DFT results

formula & system & method & remark & harmonic wavenumber [cm-1] \\
\hline
α-cristobalite SiO$_2$(101) with a single-silanol density of 4.9 nm⁻² & gain peak (mostly the O-H stretch of hydrogen-bonded OH bonded to Si) in the infrared difference spectrum (after less before, reacting groups only, field normal to the surface, 20 cm-1 line width) of the step O-HfCl3* + tBuOH → O-HfCl2(OtBu)* + HCl (earlier: HfCl4 binds at O-H and loses Cl as HCl), cell covering 1.6 square nanometres & r²SCAN+rVV10 & such values missed their lab check in r2SCAN+rVV10; the product may have lower forms & 3319 \\